First-principles data

rev-vdW-DF2//r2SCAN+rVV10 gives the removal of one surface atom as SiH4(g) on Si(110), with one H on each top Si atom, after adsorbing 9.6 H per nm² (1.25 nm² cell) (remark: not checked against measurements; a rebuilt layer, which a real surface needn't reach; an upper bound) a removal energy (at the easiest site found, with any ligands taken from the surface) of 1.22 eV.
DD-PBE0 on HSE06 geometries predicts that vanadium (V, which isn't a vacancy) on Ga's site in β-Ga2O3 (C2/m) (charge +1, spin 1/2, on the Ga site with 6 O at a mean 2.00 Å, about Cs symmetry, nucleus: V with 6 O at 1.87 to 2.07 Å, part of the defect and with the most spin) has a net spin on the atom (in its Voronoi cell) of 0.986 electrons.
HSE06 on r2SCAN+rVV10 geometries predicts that P42/nmc Hf$_{0.5}$Zr$_{0.5}$O$_2$ containing 3.12 cation% Si and non-compensating O vacancies on 3.12% of the O sublattice (stress-free, Zr$_{16}$Hf$_{15}$SiO$_{62}$ SQS supercell, one configuration) (remark: not checked against measurements) has a calculated band gap (counting any defect levels) of 1.62 eV.
ωB97M-V/SMD//B3LYP-D4 gives the Si-Br cleavage reaction between the HF$_2$⁻ anion and halogen-etched silicon in aqueous media (cluster model: Si(SiH$_3$)$_3$-Br) (6 extra explicit H2O, [etchant] = 1 M, associative pathway) (remark: this method missed its lab check) an electronic energy of the reactant complex relative to the separated reactants of -38.2 kJ/mol, an electronic energy of the first transition state relative to the separated reactants (Si-F forms) of -37.9 kJ/mol, an electronic energy of the intermediate relative to the separated reactants (adduct) of -69.8 kJ/mol and an electronic energy of the product complex relative to the separated reactants of -61.0 kJ/mol.
RPBE//rev-vdW-DF2 gives the Ru(dmbd)(CO)$_3$* → Ru(CO)$_3$* + dmbd* step on a ruthenium(0001) surface precovered with 3.8 NH per nm² (1.59 nm² cell, dmbd: 2,3-dimethylbutadiene) (remark: a ligand is bound by another atom than usual; a lower path may have been missed; only an estimate, as no saddle converged) an activation barrier from the adsorbed reactant of 1.77 eV.
r2SCAN+rVV10 gives the reaction BH3(g) + Cl* → BH2* + HCl(g) (exchange with a surface group; the two bonds swap partners) at a surface Ge atom on Cl/Ge(110) (1.36 nm² supercell) (remark: includes the strain of a crowded layer) a length of the new B-Ge bond in the product of 2.10 Å.
r2SCAN+rVV10 predicts that a single Cl atom adsorbed on Mo(211) (remark: the slab's magnetism may be an artefact) has a distance to the nearest Mo atom (at its lowest site) of 2.46 Å, a height above the clean surface's outermost atom (at its lowest site) of 2.10 Å, a Bader charge (at its lowest site) of -0.64 e and a magnitude of its Hirshfeld spin moment (at its lowest site) of 0.00 μB.
rev-vdW-DF2 gives the H-elimination step cyclo[C(CH$_2$CH$_3$)CH$_2$CH$_2$CH$_2$CH]* → cyclo[C(CH$_2$CH$_3$)CH$_2$CH$_2$CHCH]* + H* on an Rh(100) slab a C-H distance in the transition state (breaking bond) of 1.41 Å, a magnitude of the transition state's imaginary frequency (rigid slab) of 642 cm-1, a net Bader charge on the adsorbate in the transition state of -0.04 e and a zero-point correction to the forward barrier of -0.12 eV.
rev-vdW-DF2 on r2SCAN+rVV10 geometries gives the reaction Si-O + H2 → Si-H + H-O of one molecule with one Si-O bond in densified amorphous SiO2 (at one 1.63 Å bond picked as typical, with the attacked Si bonded to 4 O, and the leaving O to 2 Si at an angle of 131° to the bond) (remark: the same calculation in r2SCAN+rVV10 missed its lab check on reaction energies; the glass is a bond-switching model) a reaction energy (from the free gas and the empty glass, negative if favourable) of 1.73 eV.
LC-ωPBE-D3(BJ)/SMD//B3LYP-D4 gives the aqueous oxidation of the Si-Si bond of SiF3-SiH2CH3 (a cluster model of carbon-doped silicon) by H2O2 (3 more waters included explicitly, 1 mol dm⁻³ etchant, oxidation proceeds stepwise) (remark: this method missed its lab check; in ωB97M-V/SMD it lies below a neighboring minimum, so is no barrier from that side) a Gibbs energy of the first transition state relative to the separated reactants (Si-O forms and H transfer, 25 °C) of 38.5 kJ/mol.
RPBE//r2SCAN+rVV10 gives the ligand transfer F* + Ga(NMe2)3 → NMe2* + GaF(NMe2)2, which hands NMe2 to a top Li atom (originally bonded to 5 F) on LiF(100) (1.18 nm² supercell) (remark: r2SCAN+rVV10 missed its lab check on barriers; a lower path may exist; no saddle was found; the product has a lower form) an activation barrier (from the adsorbed state) of 2.13 eV.
r2SCAN-D4//ωB97X-D3(BJ) gives the gas-phase dissociative ionization e⁻ + Se(OH)(OtBu) → Se(OH)⁺ + OtBu + 2 e⁻ (remark: not checked against measurements) a thermochemical threshold energy at 0 K of 11.45 eV.
r2SCAN+rVV10 predicts that the reaction P=O + HCl → P(Cl)-OH of one molecule with one P=O bond in amorphous phosphosilicate with a 1:8 phosphorus-to-silicon atom ratio (represented by Si$_{32}$P$_4$O$_{74}$) (at one 1.45 Å bond picked as typical, with the attacked P bonded to O at 1.45, O at 1.57, O at 1.57 and O at 1.58 Å, and the double bond's O to 1 P, with the molecule beside it, before it reacts) (remark: the glass is a bond-switching model) has a distance from the attacked P to the double bond's O of 1.47 Å, a distance from the attacked P to the molecule's Cl of 3.32 Å, a distance from the molecule's Cl to the transferred H of 1.35 Å and a distance from the double bond's O to the transferred H of 1.52 Å.
r2SCAN meta-GGA gives an O atom (bonded to 2 In and 1 Ga; 3.58 Å from the defect) at an O vacancy (charge +2; the missing O was bonded to 2 In and 1 Ga; nearest metals Ga at 2.0 Å, In at 2.3 Å, In at 2.6 Å, Ga at 2.9 Å and Ga at 3.7 Å) in In-Ga-O in the amorphous phase (In:Ga at. ratio 2:1) (remark: such values missed their lab check; a learned potential made the glass) a quadrupole coupling C_Q of ¹⁷O of 3.94 MHz and a field-gradient asymmetry η of 0.17.
r2SCAN meta-GGA predicts that a Ni$_{\mathrm{Ti}}$ center in anatase titanium dioxide (total spin moment of 1 μB in the +1 charge state and 0 μB in the 0 charge state) (remark: the same atoms are lower as another defect; such energies were too low in their lab check) has a vertical emission energy if radiative (electron capture at charge +1) of 1.26 eV.
r2SCAN + T-matrix predicts that a Ni$_{\mathrm{i}}$ center in 4H-silicon carbide (4H, defect charge +1, N$_{unpaired}$ = 1) (remark: not checked against measurements; the defect's scattering is probably a little low; a charged defect's resonance can depend on the cell's size; leaves out scattering by the defect's spin or reorientation; rough, as its electronic state depends on the k-points) has a lowest resonant phonon-scattering frequency (sharp or broad, from the scattering phase shifts) of 2.8 THz.
HSE06 ΔSCF on r2SCAN+rVV10 geometries gives a Cl atom (bonded to Zr; accepting an H bond from N; one of 2 alike) of intact adsorbed ZrCl4 on β-Si3N4(10-10) with 4.5 NH2 and 4.5 NH per nm² (coverage 0.76 per nm²) (remark: not checked against measurements) a core-level Cl 2p3/2 binding-energy shift (relative to Cl bonded to Zr in gaseous ZrCl4) of -3.31 eV.
r2SCAN meta-GGA gives Ca on Ga's site at the threading edge (a-type) dislocation in GaN (P63mc) (Burgers vector 1/3⟨11-20⟩, line along [0001], glide plane (1-100), core structure: 8 ring, one defect per 10.4 Å of line) (remark: this method missed its lab check in Si; the clean core has a lower form, which was corrected for; the core shifts or is rebuilt, so it depends on the defects' spacing) a binding energy to the dislocation (positive if they attract, Fermi level 0.5 eV above the valence band) of 3.21 eV and a binding energy to the dislocation (positive if they attract, Fermi level 2.03 eV above the valence band) of 3.01 eV.
r2SCAN+rVV10 on rev-vdW-DF2 geometries gives an ordered monolayer of the carboxylic acid C12H25NO2 (R-COOH → RCOO* + ½ H2, R = 11-aminoundecyl) on clean Au(111) single-crystal surface (remark: this kind of calculation missed its lab check; without the herringbone reconstruction) a packing density with the lowest energy per molecule (out of 3.92, 4.58 and 5.49) of 5.49 molecules/nm².
PBEsol on r2SCAN+rVV10 geometries predicts that a free-standing (001) film of 6 cation layers cut from polar orthorhombic (Pca21) Hf0.5Zr0.5O2 (polar axis c, Hf and Zr in alternate planes, 1×2 cell, with 2 × (OH⁻ added on the positive face and H⁺ added on the negative face), doped with 1 Y for Hf and 1 interstitial H per 53 Å² cell, dopants in the outermost cation layer at the polarization's negative face) (remark: not checked against measurements) has a solution energy (taking up bixbyite Y2O3 and H2O and giving off monoclinic HfO2) of -1.573 eV per Y.
RPBE//rev-vdW-DF2 predicts that SiH$_3$CH$_3$* on Co/Si-terminated CoSi$_2$(110) (remark: the same calculation in rev-vdW-DF2 missed its lab check; some starts fell apart, so it may be short-lived) has an adsorption energy (negative if bound) of 0.16 eV and a formation energy (against CH4(g), SiH4(g) and H2(g)) of 0.48 eV.
RPBE ΔSCF on r2SCAN+rVV10 geometries predicts that a surface Ti atom (bonded to 5 N, and to F of the adsorbate; 0.1 Å below the adsorbate-free surface's top heavy atom) beside intact adsorbed CF3 on TiN(100) (clean surface) (0.86 nm⁻² coverage) (remark: its lab check passed, but had no case like this) has a core-level Ti 2p3/2 binding-energy shift (relative to the substrate's own line) of 0.21 eV.
optB88-vdW//rev-vdW-DF2 predicts that the CH$_3$OH* → CH$_2$OH* + H* step on a η2-CuAl(001) slab with Al/Cu termination, Miller indices referred to axes b < c < a (remark: not checked against measurements) has a reaction energy (each species adsorbed separately) of -0.17 eV.
HSE06+D3(BJ)//r2SCAN+rVV10 predicts that Rh_4 on clean monoclinic ZrO$_2$(-111) (best structure from the search, no reaction with the substrate) (remark: the same calculation in r2SCAN+rVV10 missed its lab check) has a binding energy per atom against free atoms (positive if bound) of 3.19 eV and an energy to split into adsorbed clusters of 2 and 2 atoms of 0.76 eV.
optB88-vdW//rev-vdW-DF2 predicts that H abstraction from adsorbed SiHOC(CF$_3$)(CHC(CF$_3$)(O)), giving SiOC(CF$_3$)(CHC(CF$_3$)(O))* + H*, on Cu(111) (remark: the same calculation in rev-vdW-DF2 missed its lab check; a lower path, on which other bonds change too, may exist) has an activation barrier from the adsorbed reactant of 0.72 eV.
LAK on r2SCAN geometries predicts that an O atom (bonded to 2 Ga and 1 Zn; 3.01 Å from the defect) at an O vacancy (charge +2; the missing O was bonded to 1 In, 1 Ga and 2 Zn; nearest metals Zn at 1.9 Å, Ga at 2.0 Å, Zn at 2.4 Å, In at 2.5 Å and Ga at 3.2 Å) in amorphous InGaZnO4 (remark: such values missed their lab check; a learned potential made the glass) has a quadrupole coupling C_Q of ¹⁷O of 5.76 MHz.
optB86b-vdW on r2SCAN geometries gives vacancy-assisted Au migration in trinickel silicide (Pm-3m) (occupying the Ni lattice site, associated with a missing Ni atom) (remark: the same calculation in r2SCAN missed its lab check; an upper bound) an activation energy of diffusion at a fixed vacancy concentration of 0.83 eV.
rev-vdW-DF2 predicts that AlH3(N(CH3)3) adsorbed on Al-terminated Al3Ta(110) precovered with 17.2 Al per nm² (supercell area of 1.4 nm²) has a net Bader charge on the adsorbate of -0.91 e, a work function change on adsorption of -1.28 eV and a highest harmonic wavenumber of the adsorbate of 3048 cm-1.
RPBE//r2SCAN+rVV10 gives initially clean rutile SnO$_2$(110) with 3.1 O atoms per nm² each replaced by 2 F atoms (1.29 nm² supercell) (remark: sensitive to the slab's thickness) a shift of the vacuum level from the unmodified surface (against the potential deep in the slab) of 1.16 eV.
HSE06 on r2SCAN geometries gives a Zn atom (bonded to 5 O; 2.07 Å from the defect) at an O vacancy with one H 3.6 Å away (charge -1; as H on metal; the missing O was bonded to 2 Ga and 1 Zn; the metals nearest to the vacant site are Ga at 1.5 Å, Ga at 1.6 Å, Zn at 2.1 Å, Ga at 3.2 Å and Ga at 3.2 Å) in Ga-Zn-O in the amorphous phase (Ga:Zn at. ratio 2:1) (remark: such values missed their lab check; a learned potential made the glass; metals trap two of the electrons; includes a lasting rearrangement of the glass) a quadrupole coupling C_Q of ⁶⁷Zn of -11.5 MHz.
HSE06 ΔSCF on r2SCAN+rVV10 geometries gives a surface Zn atom (bonded to 4 O; 1.2 Å below the adsorbate-free surface's top heavy atom; one of 2 alike) beside the adsorbed product of the step O-H* + O-InMe2* → (O)2InMe* + CH4 (earlier: InMe3 binds at O-H and loses Me as CH4) on hydroxylated wurtzite ZnO(0001), with 5.6 bridging OH per nm² (coverage 0.92 per nm²) (remark: its lab check passed, but had no case like this; the slab has an unscreened polarization field; the slab's own field lowers the top's lines by roughly 0.2 eV against the substrate's; its calibration, in a metal, may not carry over; the product may have lower forms) a core-level Zn 2p3/2 binding energy (from the vacuum level of the adsorbate-free surface, calibrated to one measured line) of 1024.60 eV.
RPBE//rev-vdW-DF2 predicts that the reaction cyclo[C(CH3)CH(O)CHCHCH]* + O* → cyclo[C(CH3)CH(O)CHCCH]* + OH* on Ir(100) (remark: not checked against measurements) has a reaction energy (each species adsorbed separately) of 0.28 eV.